HSE06 on r²SCAN geometries predicts that an O atom (bonded to 2 In and 1 Ga; 2.31 Å from the defect) at an O vacancy with one H 2.5 Å away (charge -1; as H on metal; the missing O was bonded to 2 In, 1 Ga and 1 Zn; the metals nearest to the vacant site are In at 1.6 Å, Ga at 1.7 Å, Zn at 2.3 Å, In at 2.6 Å and In at 3.5 Å) in In-Ga-Zn oxide (amorphous, 2:3:1 metal atomic ratio) (remark: such values missed their lab check; a learned potential made the glass; metals trap two of the electrons, and in HSE06 such forms are almost never as stable as charge +1) has a ¹⁷O quadrupole coupling C_Q (eQV_zz/h) of 5.31 MHz.

LAK on r²SCAN geometries predicts that an O atom (bonded to 3 Ga; 2.65 Å from the defect) at an O vacancy (charge 0; the missing O was bonded to 1 In and 2 Ga; nearest metals Ga at 1.6 Å, Ga at 2.1 Å, In at 2.2 Å, Ga at 3.0 Å and Ga at 3.3 Å) in indium gallium oxide (amorphous, 1 In per 5 Ga) (remark: such values missed their lab check; a learned potential made the glass) has a ¹⁷O quadrupole coupling C_Q (eQV_zz/h) of 5.40 MHz.